First-principles data

| Formula | Case | Functional | Remark | Closest approach of the molecule's O to any surface W atom [Å] | Closest approach of the molecule's H to any surface O atom [Å] | q_Bader of the adsorbed molecule [e] |
|---|---|---|---|---|---|---|
| W(110) (clean surface) | H2O adsorbed on a full inhibitor layer of isopropanol (bound by iPrOH → C3H7O* + ½ H2; 4.0 per nm²), 1.48 nm² of surface per supercell | r2SCAN+rVV10 | includes a rearrangement of the surface | 2.29 | 1.86 | -0.02 |